[TM] Ba2MoO4 in I4/mmm, neutral B interstitial, 35-atom cell, from the pure elements (remark: doubtful: it includes the strain energy of another functional's geometry): formation energy = 6.7 eV
[DFT-r2SCAN] trigonal Nb2W3Mo4 in P-3m1, (11-20) face, 4.5 Å thin film: mean distance to the nearest neighbour = 2.572 Å, distance between the film's outermost nuclei = 2.345 Å, shortest distance between two atoms = 2.532 Å
[DFT-HSE06] Hf4Zr2CN5 in C2/m, neutral N vacancy (site 3 of 3), 36-atom cell, from the pure elements (remark: doubtful: it includes the strain energy of another functional's geometry): formation energy = 3.2 eV
[HSE12s] orthorhombic Hf5ZrAl2C2 in Amm2: density of states within about 0.4 eV of the Fermi level = 0.439 states/eV per atom
[HISS] tetragonal Eu4Zn7CuGa8 in I-42m (remark: not the ground state; doubtful): density of states within about 0.4 eV of the Fermi level = 0.319 states/eV per atom
[DFT-r2SCAN] Al2BP3, thin (100)-oriented layer, with a thickness of about 7 Å, orientation given in the ordered crystal's own axes: electron affinity = 4.7 eV
[DFT-PBEsol] orthorhombic Zr3ZnN in Cmcm, (110) face, 12.7 Å thin film: work function = 3.3 eV
[DFT-r2SCAN] cubic ScCoPdAl in F-43m, (110) face, 6.5 Å thin film: density of states within about 0.2 eV of the Fermi level = 0.541 states/eV per atom, spin polarisation near the Fermi level = 2.87 %, largest spin moment on one atom = 1.417 μB
[DFT-HSE06] tetragonal Y2ZnIn in P4/mmm, (110) face, 12.7 Å thin film (remark: doubtful: it includes the strain energy of another functional's geometry): surface energy = 1.1 J/m²
[TM] rhombohedral Mg3Zr2 in R-3m, Hf_Zr, 1 in every 14 substituted (remark: doubtful: it includes the strain energy of another functional's geometry): substitution energy = 0.0 eV
[rMS-RPBEl] Mg3Ru3Ga2B in P-62m, neutral B-on-Ru antisite, 27-atom cell: density of states within about 0.4 eV of the Fermi level = 0.342 states/eV per atom
[DFT-HSE06] HfS2 in Fd-3m, (001) surface, 12.8 Å film: electron affinity = 4.9 eV
[r2SCAN0] cubic Cs2NaCeCl6 in Fm-3m: computed gap between filled and empty levels = 5.978 eV, largest spin moment on one atom = 0.984 μB
[rVV10] trigonal NbSnS2Se2 in P-3m1, In_Sn, 1 in every 4 substituted: density of states within about 0.4 eV of the Fermi level = 0.410 states/eV per atom
[DFT-r2SCAN] tetragonal BaMgAu2Zn in I-4m2: lattice constant a = 4.372 Å, lattice constant c = 12.51 Å, density = 8.624 g/cm³, mean distance to the nearest neighbour = 2.856 Å, shortest distance between two atoms = 2.708 Å
[PBEsol+SOC] cubic TiMnFePt in F-43m, (110) face, 4.2 Å thin film (remark: doubtful): work function = 4.4 eV
[DFT-r2SCAN] tetragonal Co2Ni3Si10 in I4/mmm: formation energy = -0.4 eV per atom
[DFT-r2SCAN] tetragonal CuIn4AlSe8 in P-42m, Sb_Se (next to 1 Cu and 2 In), 1 in every 16 substituted: substitution energy = 1.6 eV
[r2SCAN+D4] orthorhombic BiSbSe3 in Pmn2_1, two-dimensional crystal, thickness of 3 layers: computed smallest direct gap = 1.230 eV
[PBEsol+DMFT] SrNbO3 in R-3c: largest lasting moment of a d shell in the paramagnet = 0.154 μB, largest instantaneous moment of a d shell = 1.494 μB
[PBE0] 4H-silicon carbide, Na_Si (site 2 of 2), 1 in every 16 substituted: computed gap between filled and empty levels = 0.000 eV
[DFT (LDA)] trigonal Fe2Co2PtNi in P-3m1, (10-10) face, 14.0 Å thin film: density of states within about 0.2 eV of the Fermi level = 0.879 states/eV per atom, spin polarisation near the Fermi level = -59.82 %, largest spin moment on one atom = 3.098 μB
[AM05] tetragonal Cs2Cd2AsBi in P4mm, neutral Cs_i, 24-atom supercell: density of states within about 0.4 eV of the Fermi level = 0.169 states/eV per atom
[DFT-r2SCAN] monoclinic In4Ga2As5Sb in P2, Al_In, 1 in every 8 substituted: lattice constant a = 5.997 Å, lattice constant b = 5.996 Å, lattice constant c = 9.498 Å, mean distance from the doped site to its 4 nearest neighbours = 2.525 Å, change in volume per atom = -1.873 %